Simulation summary

Q: What does LDA give for Mo3TaS8 [P-6m2]?
A: The density of states within about 0.4 eV of the Fermi level is 0.175 states/eV per atom.

Task: estimate the LDA result for Zr2Ni2GeSi [Pmn21] (on the lattice of Ti2Ni2GeSi) (remark: doubtful: the average over energy may be far from the value at the Fermi level itself, and can even change the other way).
Answer: density of states within about 0.4 eV of the Fermi level 0.416 states/eV per atom

Task: estimate the PBE result for ordered Ta0.5Nb0.5C [P3m1].
Answer: density of states within about 0.4 eV of the Fermi level 0.335 states/eV per atom and energy relative to the P-3m1 structure -2.13 meV/atom

Q: What does PBEsol give for Fe5CoS6 [P-3m1] (on the lattice of Fe5CoSe6)?
A: The density of states within about 0.4 eV of the Fermi level is 1.232 states/eV per atom, the spin polarisation near the Fermi level is -40.27 % and the largest spin moment on one atom is 2.904 μB.

Task: estimate the r2SCAN result for Sn6SiC5 [Cm] (at 4 GPa).
Answer: density of states within about 0.4 eV of the Fermi level 0.248 states/eV per atom

Task: estimate the PBE result for Nb3Al3C5 [P63/mmc].
Answer: density of states within about 0.4 eV of the Fermi level 0.303 states/eV per atom

Q: What does LDA give for Co4NiSi10 [Immm] ((001)-plane biaxial strain: +1.6%)?
A: The density of states within about 0.4 eV of the Fermi level is 0.307 states/eV per atom.

Q: What does LAK give for Sc2NbVAl4Sb4 [C222]?
A: The density of states within about 0.4 eV of the Fermi level is 0.464 states/eV per atom.

Q: What does rev-vdW-DF2 give for GeSi3C3Sn [P3m1] ((0001)-plane biaxial strain: +1%)?
A: The density of states within about 0.4 eV of the Fermi level is 0.137 states/eV per atom, the energy relative to the unstrained cell is 2.767 meV/atom and the mean in-plane stress, positive in tension is 3.236 GPa.

Task: estimate the r2SCAN result for MoAl5 [P6322].
Answer: density of states within about 0.4 eV of the Fermi level 0.183 states/eV per atom

Q: What does MS2 give for La4Mn3RuSi4 [Pmm2]?
A: The density of states within about 0.4 eV of the Fermi level is 0.626 states/eV per atom, the spin polarisation near the Fermi level is -44.56 % and the largest spin moment on one atom is 2.553 μB.

Task: estimate the PBE result for TaNb2TiCo8 [P3m1].
Answer: density of states within about 0.4 eV of the Fermi level 1.482 states/eV per atom, spin polarisation near the Fermi level -9.42 % and largest spin moment on one atom 0.826 μB

Task: estimate the PBEsol result for W2MoO9 [P4/mmm].
Answer: density of states within about 0.4 eV of the Fermi level 0.120 states/eV per atom

Q: What does PBE give for Y2Ni8GaAl [Cmmm] ((010)-plane biaxial strain: +0.5%)?
A: The density of states within about 0.4 eV of the Fermi level is 0.668 states/eV per atom.

Q: What does PBE give for Hf3Co2Si3 [Cmcm]?
A: The density of states within about 0.4 eV of the Fermi level is 0.711 states/eV per atom.

Q: What does PW91 give for Au [I4/mmm]?
A: The density of states within about 0.4 eV of the Fermi level is 0.307 states/eV per atom.

Task: estimate the RPBE result for NbIr6Ge6 [P6/mmm].
Answer: density of states within about 0.4 eV of the Fermi level 0.411 states/eV per atom

Q: What does LDA give for HfTi2TaN4 [P3m1]?
A: The density of states within about 0.4 eV of the Fermi level is 0.384 states/eV per atom.

Q: What does PBEsol give for Na2V3S6Te [P-62m] (shear strain of +1.12% between the [0001] and [1-100] directions)?
A: The density of states within about 0.4 eV of the Fermi level is 0.403 states/eV per atom, the energy relative to the unstrained cell is 0.053 meV/atom and the shear stress is 0.080 GPa.

Q: What does r2SCAN give for ordered Si3.5Ge1.5C2 [R3m] (biaxially strained by -2.25% in the (0001) plane, cell otherwise fixed)?
A: The density of states within about 0.4 eV of the Fermi level is 0.221 states/eV per atom.

Q: What does PBE+D3(BJ) give for Mo3VS8 [Imm2] (+4.5% shear strain between [100] and [001])?
A: The density of states within about 0.4 eV of the Fermi level is 0.245 states/eV per atom, the energy relative to the unstrained cell is 9.028 meV/atom and the shear stress is 3.770 GPa.

Q: What does PBE give for TaVSe5 [C2/m]?
A: The density of states within about 0.4 eV of the Fermi level is 0.663 states/eV per atom, the spin polarisation near the Fermi level is 23.12 % and the largest spin moment on one atom is 0.891 μB.

Task: estimate the r2SCAN result for Nb4Ni3P8 [P-4m2].
Answer: density of states within about 0.4 eV of the Fermi level 0.386 states/eV per atom

Q: What does PBEsol give for Ag [I4/mmm]?
A: The density of states within about 0.4 eV of the Fermi level is 0.283 states/eV per atom.